{"compound": "PuRuSc2", "space_group": "Cmmm, no. 65", "method": "DFT (PBE)", "computed band gap [eV]": 0.00}
{"compound": "AgZnNbSe4", "space_group": "P-42m", "method": "HSE06 hybrid DFT", "computed band gap [eV]": 0.49}
{"compound": "caesium hexafluoroantimonate", "space_group": "P3m1, no. 156", "method": "PBE0", "computed band gap [eV]": 8.81}
{"compound": "BaGaHSi", "space_group": "P3m1, no. 156", "method": "r2SCAN meta-GGA", "computed band gap [eV]": 0.76}
{"compound": "Na2O4Tc", "space_group": "Fd-3m, no. 227", "method": "r2SCAN meta-GGA", "computed band gap [eV]": 0.00}
{"compound": "Ca2H3MnO5", "space_group": "P-1, no. 2", "method": "HSE06 hybrid DFT", "computed band gap [eV]": 4.26}
{"compound": "jacutingaite-type HgPd2Se3", "method": "r2SCAN meta-GGA", "computed band gap [eV]": 0.00}
{"compound": "K3NaS2", "space_group": "P42/mcm, no. 132", "method": "HSEsol", "computed band gap [eV]": 3.22}
{"compound": "Ca4NH5", "space_group": "Immm", "method": "r2SCAN meta-GGA", "computed band gap [eV]": 1.77}
{"compound": "B3La3Li2O10", "space_group": "Cm, no. 8", "method": "HSE06 hybrid DFT", "computed band gap [eV]": 5.89}
{"compound": "Al2KNaS4", "space_group": "C2, no. 5", "method": "HSEsol", "computed band gap [eV]": 4.33}
{"compound": "lanthanum trialuminide", "space_group": "Pm-3m, no. 221", "system": "no spin", "method": "DFT (PBE)", "computed band gap [eV]": 0.00}
{"compound": "Al2MgSe4", "space_group": "I-4, no. 82", "method": "HSE06 hybrid DFT", "computed band gap [eV]": 3.78}
{"compound": "KTe2Tl", "space_group": "I4/mcm, no. 140", "method": "HSEsol", "computed band gap [eV]": 0.70}
{"compound": "AgF4Y", "space_group": "P3, no. 143", "method": "r2SCAN meta-GGA", "computed band gap [eV]": 3.21}
{"compound": "Hf4O13Sb2", "space_group": "Ima2, no. 46", "method": "r2SCANh", "computed band gap [eV]": 2.18}
{"compound": "CuH4O4Pb", "space_group": "Pc, no. 7", "method": "r2SCAN+rVV10", "computed band gap [eV]": 1.39}
{"compound": "CsF7PaRb", "space_group": "P2/c, no. 13", "method": "HSE06 hybrid DFT", "computed band gap [eV]": 6.77}
{"compound": "AsRbZn", "space_group": "P63/mmc, no. 194", "method": "DFT (PBE)", "computed band gap [eV]": 0.16}
{"compound": "CsLi2Sn2Tl2", "space_group": "R-3m, no. 166", "method": "r2SCAN meta-GGA", "computed band gap [eV]": 0.00}
{"compound": "F6MgPb2", "space_group": "I4/mmm, no. 139", "method": "HSE06 hybrid DFT", "computed band gap [eV]": 6.13}
{"compound": "Li2B2S5", "space_group": "Cmcm", "method": "HSE06 hybrid DFT", "computed band gap [eV]": 3.42}
{"compound": "Br6CoTh", "space_group": "R-3, no. 148", "method": "r2SCAN+U", "computed band gap [eV]": 2.76}
{"compound": "Cl4FeTl", "space_group": "R3, no. 146", "method": "r2SCAN+U+rVV10", "computed band gap [eV]": 1.61}